[DFT (r2SCAN)] La2C2N4ClF in No. 6: F–neighbour distance averaged over the 14 closest atoms = 3.157 Å, Cl–neighbour distance averaged over the 14 closest atoms = 3.128 Å